formula & space group & system & functional & result \\
\hline
CsInO2 & R-3m & - & DFT (r2SCAN) & calculated band-gap energy 2.74 eV \\
EuGe2-type BaSi$_2$ & - & +3.6% shear, axes [0001] and [1-100] & DFT (LDA) & D(E) averaged from about 0.2 eV below to about 0.2 eV above E$_F$ 0.372 states/eV per atom; mean Fermi speed 5.739 10⁵ m/s; energy difference ΔE with respect to the unstrained lattice 5.394 meV per atom; shear stress σ$_s$ 1.998 GPa \\